DFT results

tetragonal LaCa₄Sr₈Ba₄AsS₁₆ in I4/m by r2SCAN+rVV10 → rigidity modulus 34 GPa, E-modulus 84 GPa